First-principles data

We ran r²SCAN+rVV10 on EtSH adsorbed on amorphous Si3N4 with 4.3 F and 4.3 NH per nm² (adsorbed as the whole molecule, 0.86 per square nanometre) (remark: one small patch, and a learned potential made the glass; the surface is metastable, as it has a lower form) and found that its smallest H-acceptor separation among surface-donated N-H···S hydrogen bonds is 2.56 Å.
We ran r²SCAN+rVV10 on acetic acid adsorbed on AlN(10-10), with one F on each top Al and one H on each top N (adsorbed as the whole molecule, 1.08 per square nanometre) and found that its O-H(ads)···F hydrogen bond length (shortest, H···F) is 1.75 Å, its largest adsorption-induced change in C-O bond length is -0.033 Å, its largest adsorption-induced change in O-H bond length is 0.011 Å and its largest-magnitude change in C-C bond length on adsorption (signed) is -0.006 Å.
We ran r²SCAN+rVV10 on SiMe3Cl adsorbed on amorphous Ta2O5 with 4.7 OH per nm² (coverage 0.79 per nm², intact) (remark: one small patch, and a learned potential made the glass; the surface is metastable, as it has a lower form; at best metastable, as a reacted form is lower in r2SCAN+rVV10) and found that its smallest H-acceptor separation among surface-donated O-H···Cl hydrogen bonds is 2.44 Å, its largest adsorption-induced change in Si-Cl bond length is 0.048 Å and its largest adsorption-induced change in Si-C bond length is -0.010 Å.
When W(NtBu)2(NMe2)2 adsorbed on Si0.5Ge0.5(100), with OH on each dimer's Si and H on its Ge, on alternate sides of the row (adsorbed as the whole molecule, 0.41 per square nanometre) is calculated with r²SCAN+rVV10 (remark: one random arrangement of the alloy), the smallest H-acceptor separation among surface-donated O-H···N hydrogen bonds is 1.88 Å, the largest adsorption-induced change in W-N bond length is 0.032 Å and the largest adsorption-induced change in C-N bond length is 0.011 Å.